Simulation summary

## carborundum (F-43m), Sn on Si's site at the C core of the 90° Shockley partial, Burgers vector 1/6⟨112⟩, line along ⟨110⟩, glide plane (111), core structure: glide set, with the double-period reconstruction, one defect per 12.3 Å of line
HSE06 on r2SCAN geometries results
remark: the same calculation in r2SCAN missed its lab check in Si
binding energy to the dislocation (positive if they attract, charge 0): 1.00 eV